DFT results

## BaMg2BiSb [P3m1, No. 156], carriers: electrons
full matrix elements in PBEsol, on HSE06's bands results
full-matrix-element electron mobility: 100 cm²/(V s)

## 4H-SiC
full matrix elements in PBEsol, on HSE06's bands results
full-matrix-element electron mobility: 1200 cm²/(V s)